First-principles data

crystal  symmetry  method  Cs root mean square displacement (1D RMSD) at 298 K [Å]  P root mean square displacement (1D RMSD) at 298 K [Å]  O root mean square displacement (1D RMSD) at 298 K [Å]  S root mean square displacement (1D RMSD) at 298 K [Å]
CsPO₂S  #2  r2SCAN+rVV10  0.174  0.137  0.163  0.171